Simulation summary

compound, symmetry, system, method, result
cuprite (Cu2O), -, +2.4% equibiaxial strain in (111), rigid-ion Morse (force field), energy relative to the unstrained structure 5.320 meV atom⁻¹; mean in-plane stress (negative in compression) 2.974 GPa
Li2BiNbO6, Fm-3m, -, DFT (PBEsol), ΔE_f -1.75 eV per atom